Q: What does r2SCAN shifted to the HSE06 gap give for RuGaF$_6$ (space group R$\bar{3}$)?
A: The refractive index at long wavelengths is 1.62, the electronic permittivity is 2.63, the refractive index at 589 nm is 1.64, the birefringence at long wavelengths is 0.003, the birefringence at 589 nm is 0.006 and the Abbe number is 33.

Q: What does r2SCAN shifted to the HSE06 gap + spin-orbit coupling give for NpTl$_3$K$_2$S$_6$ (space group C2/m)?
A: The refractive index at long wavelengths is 2.73, the electronic permittivity is 7.48, the refractive index at 589 nm is 3.08, the birefringence at long wavelengths is 0.443, the birefringence at 589 nm is 0.427 and the onset of direct absorption at 1 per μm is 1.57 eV.

Task: estimate the r2SCAN shifted to the HSE06 gap result for CoLi$_3$H$_6$ (space group C2/m).
Answer: refractive index at long wavelengths 1.93, electronic permittivity 3.73, refractive index at 589 nm 1.97, birefringence at long wavelengths 0.026, birefringence at 589 nm 0.030 and Abbe number 31

Task: estimate the r2SCAN shifted to the HSE06 gap result for Bi$_2$Sr$_2$O$_2$S$_3$ (space group C2/m).
Answer: refractive index at long wavelengths 2.71, electronic permittivity 7.35, refractive index at 589 nm 3.08, birefringence at long wavelengths 0.706, birefringence at 589 nm 1.079 and onset of direct absorption at 1 per μm 2.23 eV

Task: estimate the r2SCAN shifted to the HSE06 gap result for Ba$_3$Li$_4$P$_4$ (space group Immm).
Answer: refractive index at long wavelengths 2.77, electronic permittivity 7.66, refractive index at 589 nm 3.10, birefringence at long wavelengths 0.062, birefringence at 589 nm 0.207 and onset of direct absorption at 1 per μm 1.73 eV

Task: estimate the r2SCAN shifted to the HSE06 gap result for K2LiInF6 (space group Fm-3m).
Answer: refractive index at long wavelengths 1.45, electronic permittivity 2.10, refractive index at 589 nm 1.45, Abbe number 96, onset of direct absorption at 1 per μm 8.21 eV and calculated onset above band gap 0.34 eV

Q: What does r2SCAN+rVV10 shifted to the HSE06 gap give for AlSr$_2$SbSe$_5$ (space group Cmc2$_1$)?
A: The refractive index at long wavelengths is 2.78, the electronic permittivity is 7.73, the refractive index at 589 nm is 3.22, the birefringence at long wavelengths is 0.151, the birefringence at 589 nm is 0.267 and the onset of direct absorption at 1 per μm is 2.19 eV.

Q: What does r2SCAN shifted to the HSE06 gap give for K2TiOS2 (space group C2/c)?
A: The refractive index at long wavelengths is 2.10, the electronic permittivity is 4.41, the refractive index at 589 nm is 2.27, the birefringence at long wavelengths is 0.319, the birefringence at 589 nm is 0.571 and the onset of direct absorption at 1 per μm is 2.60 eV.

Q: What does r2SCAN shifted to the HSE06 gap give for V$_2$RbSbO$_8$ (space group Pnma)?
A: The refractive index at long wavelengths is 1.91, the electronic permittivity is 3.63, the refractive index at 589 nm is 1.95, the birefringence at long wavelengths is 0.071, the birefringence at 589 nm is 0.074 and the Abbe number is 27.

Q: What does r2SCAN shifted to the HSE06 gap give for Ag$_5$CeBa$_2$S$_6$ (space group C2/m)?
A: The refractive index at long wavelengths is 2.35, the electronic permittivity is 5.51, the refractive index at 589 nm is 2.45, the birefringence at long wavelengths is 0.068, the birefringence at 589 nm is 0.077 and the onset of direct absorption at 1 per μm is 3.53 eV.

Task: estimate the r2SCAN+rVV10 shifted to the HSE06 gap result for SiH4Se (space group Amm2).
Answer: refractive index at long wavelengths 1.81, electronic permittivity 3.26, refractive index at 589 nm 1.85, birefringence at long wavelengths 0.293, birefringence at 589 nm 0.331 and Abbe number 25

Q: What does r2SCAN shifted to the HSE06 gap + spin-orbit coupling give for Fr3Ca2I2Br5 (space group I4/mmm)?
A: The refractive index at long wavelengths is 1.78, the electronic permittivity is 3.18, the refractive index at 589 nm is 1.82, the birefringence at long wavelengths is 0.013, the birefringence at 589 nm is 0.016 and the Abbe number is 30.

Q: What does r2SCAN shifted to the HSE06 gap give for Ruddlesden-Popper Ba2PbO4 (space group I4/mmm)?
A: The refractive index at long wavelengths is 2.09, the electronic permittivity is 4.36, the refractive index at 589 nm is 2.17, the birefringence at long wavelengths is 0.084, the birefringence at 589 nm is 0.102 and the onset of direct absorption at 1 per μm is 3.13 eV.

Q: What does r2SCAN+rVV10 shifted to the HSE06 gap give for UICl$_2$ (space group Cmcm)?
A: The refractive index at long wavelengths is 2.18, the electronic permittivity is 4.74, the refractive index at 589 nm is 2.31, the birefringence at long wavelengths is 0.138, the birefringence at 589 nm is 0.190 and the onset of direct absorption at 1 per μm is 2.41 eV.

Task: estimate the r2SCAN+rVV10 shifted to the HSE06 gap result for C$_{15}$H$_{18}$Cl$_2$S$_2$ (space group C2/c).
Answer: refractive index at long wavelengths 1.80, electronic permittivity 3.24, refractive index at 589 nm 1.84, birefringence at long wavelengths 0.168, birefringence at 589 nm 0.192 and Abbe number 26

Task: estimate the r2SCAN shifted to the HSE06 gap result for ReMgLaO$_6$ (space group P312).
Answer: refractive index at long wavelengths 2.21, electronic permittivity 4.90, refractive index at 589 nm 2.33, birefringence at long wavelengths 0.023, birefringence at 589 nm 0.034 and Abbe number 14

Task: estimate the r2SCAN shifted to the HSE06 gap result for NaMnAs (space group P4/nmm).
Answer: refractive index at long wavelengths 2.88, electronic permittivity 8.31, refractive index at 589 nm 3.58, birefringence at long wavelengths 0.255, birefringence at 589 nm 0.347 and onset of direct absorption at 1 per μm 1.85 eV

Task: estimate the r2SCAN+rVV10 shifted to the HSE06 gap result for C$_3$H$_9$Li$_2$NO$_7$S (space group P$\bar{1}$).
Answer: refractive index at long wavelengths 1.54, electronic permittivity 2.39, refractive index at 589 nm 1.56, birefringence at long wavelengths 0.076, birefringence at 589 nm 0.080 and Abbe number 77

Q: What does r2SCAN+rVV10 shifted to the HSE06 gap give for SnBaRb$_2$Se$_4$ (space group I$\bar{4}$2m)?
A: The refractive index at long wavelengths is 2.25, the electronic permittivity is 5.07, the refractive index at 589 nm is 2.41, the birefringence at long wavelengths is 0.064, the birefringence at 589 nm is 0.074 and the Abbe number is 8.2.

Task: estimate the r2SCAN+rVV10 shifted to the HSE06 gap result for Mg2SnCl6 (space group P-31m).
Answer: refractive index at long wavelengths 1.91, electronic permittivity 3.64, refractive index at 589 nm 1.96, birefringence at long wavelengths 0.003, birefringence at 589 nm 0.004 and Abbe number 22

Task: estimate the r2SCAN+rVV10 shifted to the HSE06 gap result for SnHgTl$_2$Br$_4$ (space group C2/m).
Answer: refractive index at long wavelengths 2.49, electronic permittivity 6.19, refractive index at 589 nm 2.75, birefringence at long wavelengths 0.142, birefringence at 589 nm 0.228 and onset of direct absorption at 1 per μm 2.26 eV

In experiments on VO2 (P21/c), the refractive index is 2.51 (at 630 nm) and the electronic permittivity is 9.7.
Task: estimate the r2SCAN+U shifted to the HSE06 gap result for VO2 (space group C2/m).
Answer: refractive index at long wavelengths 2.45, electronic permittivity 6.02, refractive index at 589 nm 2.68, birefringence at long wavelengths 0.496, birefringence at 589 nm 0.668 and onset of direct absorption at 1 per μm 2.71 eV

Task: estimate the r2SCAN+U+rVV10 shifted to the HSE06 gap result for Mn$_3$CoO$_8$ (space group R$\bar{3}$m).
Answer: refractive index at long wavelengths 2.56, electronic permittivity 6.57, refractive index at 589 nm 2.76, birefringence at long wavelengths 0.544, birefringence at 589 nm 0.634 and Abbe number 8.8

Task: estimate the r2SCAN+rVV10 shifted to the HSE06 gap result for Rb$_2$GeAs$_2$ (space group Ibam).
Answer: refractive index at long wavelengths 2.52, electronic permittivity 6.37, refractive index at 589 nm 3.02, birefringence at long wavelengths 0.402, birefringence at 589 nm 0.482 and onset of direct absorption at 1 per μm 1.93 eV